{"compound": "CoO", "space_group": "R-3m", "method": "r2SCAN+U shifted to the HSE06 gap", "absorption threshold for vertical transitions at α = 10 μm⁻¹ [eV]": 4.59, "optical absorption coefficient for vertical transitions at a wavelength of 589 nm [per μm]": 0.00, "theoretical maximum power conversion efficiency of a 0.5 μm thick solar cell from direct absorption [%]": 0.0}
{"compound": "BiSb11", "space_group": "Cm", "method": "r2SCAN+rVV10", "stiffness coefficient c11 [GPa]": 96.1, "stiffness coefficient c12 [GPa]": 28.0, "stiffness coefficient c13 [GPa]": 22.8, "stiffness coefficient c22 [GPa]": 95.4, "stiffness coefficient c23 [GPa]": 23.9, "stiffness coefficient c33 [GPa]": 38.5}
{"compound": "AcAgHg", "space_group": "P-6m2", "method": "r2SCAN meta-GGA", "interband part of Im ε(ω) at a photon energy of 3 eV": 6.5, "interband part of Im ε(ω) at a photon energy of 5 eV": 4.1}
{"compound": "V4W3Mo4", "space_group": "I4/mmm", "method": "r2SCAN meta-GGA", "interband part of Im ε(ω) at a photon energy of 0.5 eV": 82, "interband part of Im ε(ω) at a photon energy of 0.75 eV": 43, "interband part of Im ε(ω) at a photon energy of 1 eV": 39, "interband part of Im ε(ω) at a photon energy of 1.25 eV": 37, "interband part of Im ε(ω) at a photon energy of 1.5 eV": 32, "interband part of Im ε(ω) at a photon energy of 2 eV": 26}
{"compound": "Cu2NiSe2", "space_group": "Ibam", "method": "r2SCAN meta-GGA", "DOS at the Fermi level [per eV per atom]": 0.69}
{"compound": "CaF8LiU", "space_group": "I-4", "method": "r2SCAN+U", "stiffness coefficient c16 [GPa]": -10.4}
{"compound": "CoCrLa2O6", "space_group": "P21/c", "method": "HSE06 hybrid DFT", "theoretical Eg^dir [eV]": 2.98}
{"compound": "HfAgIn", "space_group": "Cmcm", "method": "r2SCAN meta-GGA", "ε1 at 633 nm": 6.0, "imaginary permittivity ε″ at 633 nm": 24}
{"compound": "CdNaRbTe2", "space_group": "I-4m2", "method": "r2SCAN+rVV10", "E_above_hull [meV per atom]": 10, "atomisation energy per atom [eV/atom]": 2.61, "mass density [g/cm3]": 4.64, "formation energy per atom including spin-orbit coupling [eV/atom]": -0.949}
{"compound": "F6FePd", "space_group": "R-3", "method": "r2SCAN+U", "ab-plane effective electron mass [m₀]": 1.8, "electron effective mass along c [m₀]": 1.6}
{"compound": "MgO5SiTi", "space_group": "Cc", "method": "r2SCAN shifted to the HSE06 gap", "refractive index along the b axis at 589 nm": 1.89, "refractive index nearly perpendicular to (100) at a wavelength of 589 nm": 1.90, "589 nm refractive index for polarization 4° off the c-axis": 2.02}
{"compound": "Ir5W3", "space_group": "Cmmm", "method": "r2SCAN meta-GGA", "unscreened Drude plasma frequency ħω_p [eV]": 5.06, "unscreened plasma energy (minimum over polarisation directions) [eV]": 4.88, "lowest plasmon energy [eV]": 14.28, "plasmonic figure of merit −ε′/ε″ at 633 nm": 0.05, "solar absorptance at zero transmittance [%]": 34, "fraction of daylight transmitted by a 10-nm-thick film [%]": 13}